Computed values

## BaIn<sub>2</sub>P<sub>2</sub> (Imm2), temperature: 300
Boltzmann equation in PET-MAD, on a structure that the potential relaxed and DFT didn't results
mean lattice thermal conductivity at 300 K by the Boltzmann equation in a learned potential: 6.34 W/(m K)
lattice thermal conductivity in its best direction at 300 K by the Boltzmann equation in a learned potential: 6.85 W/(m K)
lattice thermal conductivity in its worst direction at 300 K by the Boltzmann equation in a learned potential: 6.04 W/(m K)
ratio of the best direction's lattice thermal conductivity to the worst's at 300 K by the Boltzmann equation in a learned potential: 1.13
mean lattice thermal conductivity with one isotope of each element at 300 K by the Boltzmann equation in a learned potential: 6.36 W/(m K)
mean width of the phonons, as a share of their frequency, at 300 K by the Boltzmann equation in a learned potential: 2.0 %

## chalcopyrite copper thiogallate (I-42d)
r2SCAN results
density: 4.41 g/cm³
energy above competing phases: -68 meV/atom
cohesive energy: 3.87 eV/atom
experimental value: density 4.2 g/cm³ (gallite)